First-principles data

LDA gives scandium platinum antimonide (ScPtSb) in #216 (on the lattice of ScNiSb) a CBM effective mass of 1.14 m_0.